Computed values

compound, space group, system, theory, remark, result
"heavily oxygen-doped GaP (F-43m, 1.5×10²¹ dopant atoms/cm³ on 6.25% of the phosphorus sites)", -, "periodic array of neutral dopants, at the undoped r2SCAN lattice, no spin-orbit coupling", LAK on r2SCAN geometries, not checked against measurements, "electron–dopant coupling strength (RMS matrix element × cell volume, Δk = 1.15 Å⁻¹, 0.03 eV from the CB edge) 66 eV Å³"
amorphous Ga-Zn-O with Ga:Zn = 1:2, -, "O atom (neighbours Ga at 1.83 Å (which has 4 O), Zn at 2.03 Å (4 O), Zn at 2.03 Å (4 O), Zn at 2.11 Å (5 O)), defect-free, quenched sample 3", r2SCAN ΔSCF, not checked against measurements; a learned potential made the glass, core-electron binding energy shift ΔCEBE of O 1s from the O mean in the defect-free film 0.23 eV
O_i near the a-HfO2/a-InGaZn4O7 interface, -, "0.1 Å into the amorphous HfO2 from interface 2, bonded to 1 O at charge +2, bonded to 2 Hf + 1 In at charge -2, Fermi level at the VBM of amorphous InGaZn4O7, against O2 molecules", r2SCAN meta-GGA, one site in one model; not checked against measurements, E_f (q = +1) -0.23 eV; E_f (q = 0) 0.63 eV
Ru, #194, "ordered alloy formed by replacing 1 out of every 16 Ru atoms with Cu, neutral Ru15Cu cell of symmetry P-6m2, in tension along [0001], other stresses relaxed", GGA-PBEsol, not checked against measurements; earlier instabilities weren't tested; the pure host has one before its peak, "ideal tensile strength (ITS, first local maximum in true stress) 35.9 GPa; engineering strain corresponding to the ideal tensile strength 12.5 %; change in ideal tensile strength relative to the pure host -24.7 %"